Simulation summary

* monoclinic Ga2O3, W_Ga, charge 0, spin 3/2, on the Ga site with 6 O at a mean 2.00 Å, about Cs symmetry, nucleus: Ga with 4 O at 1.82 to 1.86 Å, 3.4 Å from the atom with the most spin, mean of 2 alike: r²SCAN on HSE06 geometries e²qQ/h for ⁶⁹Ga 18.5 MHz, Voronoi atomic spin population ρ 0.008 electrons
* hexagonal GaN, Mo_Ga, charge +2, spin 1/2, about Cs symmetry, nucleus: Ga with 4 N at 1.92 to 2.03 Å, 3.27 Å from the atom with the most spin: hybrid DFT (HSE06) e²qQ/h for ⁶⁹Ga 31.7 MHz, ηQ 0.01, Voronoi atomic spin population ρ 0.002 electrons